First-principles data

[hybrid DFT (HSE06)] monoclinic ZrO2 (P21/c), Cl on O's site next to interstitial O, charge -2, spin 1/2, on the O site with 3 Zr at a mean 2.09 Å, about C1 symmetry, nucleus: Zr with 7 O at 2.06 to 2.28 Å, 3.15 Å from the atom with the most spin (remark: hardly checked against measurements for such a metal; much of the isotropic part may be the PAW potential's error; the isotropic part is numerically unsure by about 3 MHz; the orbital term is left out, and may be large; the isotropic part lacks core polarization): principal ⁹¹Zr hyperfine value (smallest in size) = 17.9 MHz, principal ⁹¹Zr hyperfine value (middle in size) = 32.0 MHz, principal ⁹¹Zr hyperfine value (largest in size) = 38.1 MHz